## amorphous Al2SiO5 network, reaction Si-O + H2O → Si-OH + H-O of one molecule with one Si-O bond, attack at Si with 4 O nearest neighbors, breaking a typical 1.66 Å bond to O, which has 1 Si and 2 Al neighbors and bond angles of 106° and 116° with that bond
PBE0-D3(BJ) on r2SCAN+rVV10 geometries results
remark: a learned potential made the glass; the attacked bond doesn't fully break
calculated cell bandgap at the Γ point after the reaction: 6.53 eV

## Si30B8O72 model of borosilicate glass with four B for every 15 Si, reaction B-O + NH3 → B-NH2 + H-O of one molecule with one B-O bond, at a single typical bond 1.36 Å long, where the attacked boron has 3 B–O bonds and the leaving oxygen has 1 O–B and 1 O–Si bonds 125° apart
r2SCAN+rVV10 results
remark: the glass is a bond-switching model
calculated zone-center band gap of the bare supercell before adding the molecule: 6.20 eV
calculated Γ-point band gap of the supercell in the pre-reaction complex: 5.69 eV
calculated Γ-point band gap of the cell at the transition state: 5.56 eV
calculated cell bandgap at the Γ point after the reaction: 4.93 eV

## amorphous Si2N2O, reaction Si-O + HBr → Si-Br + H-O of one molecule with one Si-O bond, at one 1.64 Å bond picked as typical, with the attacked Si bonded to 1 O and 3 N, and the leaving O to 2 Si at an angle of 126° to the bond
PBE0-D3(BJ) on r2SCAN+rVV10 geometries results
remark: a learned potential made the glass; the highest of 2 saddles
calculated Γ-point band gap of the cell at the transition state: 5.48 eV

## fluorinated silica glass (SiOF) at 7 at.% F (simulated as Si36F8O68), reaction Si-F + HBr → Si-Br + HF of one molecule with one Si-F bond, for one reaction site picked to give a low-energy transition state, where F bonded to 1 Si is displaced from Si bonded to 1 F and 3 O, breaking a 1.58 Å bond
r2SCAN+rVV10 results
remark: the glass is a bond-switching model
calculated zone-center band gap of the bare supercell before adding the molecule: 6.46 eV
calculated Γ-point band gap of the supercell in the pre-reaction complex: 5.39 eV
calculated Γ-point band gap of the cell at the transition state: 5.60 eV
calculated cell bandgap at the Γ point after the reaction: 5.89 eV

## a-Si:H with 10 at.% H (H12Si108 model), reaction Si-Si + NH3 → Si-NH2 + H-Si of one molecule with one Si-Si bond, one Si–Si bond (2.49 Å) chosen for a low-lying TS, with 4 Si around the attacked atom and 4 Si around the leaving atom, whose other bonds lie at 82°, 111° and 132° to it
r2SCAN+rVV10 results
remark: a learned potential made the glass; the highest of 2 saddles
calculated Γ-point band gap of the cell at the transition state: 1.19 eV

## amorphous SiCN:H dielectric whose H atomic fraction is 39% (represented by Si36N22C28H54), reaction Si-N + HF → Si-F + H-N of one molecule with one Si-N bond, N bound to 3 Si is displaced from Si with 1 N and 3 C ligands, at a single representative 1.77 Å bond forming Si–N–Si angles of 113° and 119°
PBE0-D3(BJ) on r2SCAN+rVV10 geometries results
remark: the glass is a bond-switching model
calculated zone-center band gap of the bare supercell before adding the molecule: 5.49 eV
calculated Γ-point band gap of the supercell in the pre-reaction complex: 5.54 eV
calculated cell bandgap at the Γ point after the reaction: 5.46 eV

## amorphous MgSiO3 network, reaction Si-O + NH3 → Si-NH2 + H-O of one molecule with one Si-O bond, representative scissile bond of 1.63 Å, attacked Si center 4-fold coordinated by O, departing O 2-fold by Si with a bond angle of 125°
PBE0-D3(BJ) on r2SCAN+rVV10 geometries results
remark: a learned potential made the glass
calculated zone-center band gap of the bare supercell before adding the molecule: 6.18 eV
calculated Γ-point band gap of the supercell in the pre-reaction complex: 6.21 eV
calculated Γ-point band gap of the cell at the transition state: 6.25 eV
calculated cell bandgap at the Γ point after the reaction: 6.18 eV

## amorphous InGaZnO4 network, reaction Zn-O + HF → Zn-F + H-O of one molecule with one Zn-O bond, at one 2 Å bond picked for a low transition state, with the attacked Zn bonded to 4 O, and the leaving O to 1 Ga, 2 Zn and 1 In at angles of 111°, 120° and 122° to the bond
r2SCAN+rVV10 results
remark: a learned potential made the glass; the molecule falls apart with no barrier
calculated cell bandgap at the Γ point after the reaction: 1.39 eV

## amorphous TiO2 network, reaction Ti-O + HF → Ti-F + H-O of one molecule with one Ti-O bond, site selected for a low-lying product state, Ti–O distance 1.79 Å, first shell of 5 O for the attacked Ti and 2 Ti for the leaving O, Ti–O–Ti = 138°
PBE0-D3(BJ) on r2SCAN+rVV10 geometries results
remark: a learned potential made the glass
calculated zone-center band gap of the bare supercell before adding the molecule: 4.97 eV
calculated Γ-point band gap of the supercell in the pre-reaction complex: 5.00 eV

## SiOCN glass (H atomic fraction 11%, model stoichiometry Si40O40N18C10H14), reaction Si-N + H2O → Si-OH + H-N of one molecule with one Si-N bond, for one 1.73 Å bond taken as typical, with N (3-fold coordinated by Si, at 116° and 118° to the bond) displaced from the attacked Si (coordinated to 2 O, 1 N and 1 C)
PBE0-D3(BJ) on r2SCAN+rVV10 geometries results
remark: the glass is a bond-switching model; the attacked bond doesn't fully break
calculated cell bandgap at the Γ point after the reaction: 6.40 eV

## organosilicate glass (SiCOH) in porous form (methyl:Si = 2:3, cell formula Si27C18O45H54), reaction Si-CH3 + H2O → Si-OH + CH4 of one molecule with one Si-CH3 bond, attack at the Si of one SiO3C1 unit, 1.84 Å bond taken as typical, leaving C attached to 3 H and 1 Si at 111°, 111° and 112° to this bond
r2SCAN+rVV10 results
remark: the glass is a bond-switching model
calculated zone-center band gap of the bare supercell before adding the molecule: 6.22 eV
calculated Γ-point band gap of the supercell in the pre-reaction complex: 5.89 eV
calculated Γ-point band gap of the cell at the transition state: 5.76 eV
calculated cell bandgap at the Γ point after the reaction: 6.26 eV

## amorphous Al3O3N network, reaction Al-O + H2O → Al-OH + H-O of one molecule with one Al-O bond, O bound to 3 Al is displaced from Al with 3 O and 1 N ligands, at a single representative 1.72 Å bond forming Al–O–Al angles of 109° and 144°
r2SCAN+rVV10 results
remark: a learned potential made the glass
calculated zone-center band gap of the bare supercell before adding the molecule: 3.76 eV
calculated Γ-point band gap of the supercell in the pre-reaction complex: 3.81 eV

## amorphous La2Si2O7 network, reaction La-O + HF → La-F + H-O of one molecule with one La-O bond, at one representative 2.46 Å La–O bond, attacked La coordinated by 6 O, leaving O by 1 Si and 2 La at 120° and 132° to that bond
PBE0-D3(BJ) on r2SCAN+rVV10 geometries results
remark: a learned potential made the glass; the molecule falls apart with no barrier
calculated cell bandgap at the Γ point after the reaction: 6.79 eV

## amorphous Al2O3 network, reaction Al-O + CH3OH → Al-OCH3 + H-O of one molecule with one Al-O bond, attack at the Al of one AlO5 unit, 1.77 Å bond taken as typical, leaving O shared by 3 Al at 127° and 130° to this bond
PBE0-D3(BJ) on r2SCAN+rVV10 geometries results
remark: a learned potential made the glass
calculated zone-center band gap of the bare supercell before adding the molecule: 6.29 eV

## Si32C16O48H32 model of organosilicate glass (SiCOH) in which one bridge in four is CH2, reaction Si-O + H2O → Si-OH + H-O of one molecule with one Si-O bond, one bond selected for low ETS, r = 1.63 Å, CN(attacked Si) = 4 O, CN(leaving O) = 2 Si, θ(Si–O–Si) = 134°
PBE0-D3(BJ) on r2SCAN+rVV10 geometries results
remark: the glass is a bond-switching model
calculated zone-center band gap of the bare supercell before adding the molecule: 7.13 eV
calculated Γ-point band gap of the supercell in the pre-reaction complex: 7.15 eV
calculated Γ-point band gap of the cell at the transition state: 7.03 eV
calculated cell bandgap at the Γ point after the reaction: 7.00 eV

## amorphous Na2Si2O5 network, reaction Si-O + H2O → Si-OH + H-O of one molecule with one Si-O bond, one scissile bond of 1.67 Å chosen for a low-energy product, 4 O around the attacked Si, 2 Si and 1 Na around the leaving O at 92° and 150° to the scissile bond
PBE0-D3(BJ) on r2SCAN+rVV10 geometries results
remark: a learned potential made the glass
calculated zone-center band gap of the bare supercell before adding the molecule: 6.20 eV
calculated Γ-point band gap of the supercell in the pre-reaction complex: 6.20 eV
calculated Γ-point band gap of the cell at the transition state: 5.41 eV
calculated cell bandgap at the Γ point after the reaction: 6.11 eV